- Ba4GeBr4 (C2/m, no. 12), neutral germanium on the bromine site (5-fold site), 27-atom supercell: r2SCAN avg. 1NN radial relaxation around the defect (+ outward, − inward) -0.094 Å, maximum atomic displacement in the host lattice 0.162 Å
- GaSc2Y3N6 (Cm, no. 8), neutral scandium on the yttrium site (site 2 of 3), 36-atom supercell: r2SCAN avg. 1NN radial relaxation around the defect (+ outward, − inward) -0.061 Å, maximum atomic displacement in the host lattice 0.117 Å
- Ir2HfSc2 (P-3m1, no. 164), neutral hafnium on the iridium site, 45-atom supercell: r2SCAN avg. 1NN radial relaxation around the defect (+ outward, − inward) 0.063 Å, maximum atomic displacement in the host lattice 0.212 Å
- HgPdCs2Br6 (I4/mmm, no. 139), neutral palladium vacancy defect, 40-atom supercell: r2SCAN avg. 1NN radial relaxation around the defect (+ outward, − inward) 0.635 Å, maximum atomic displacement in the host lattice 0.635 Å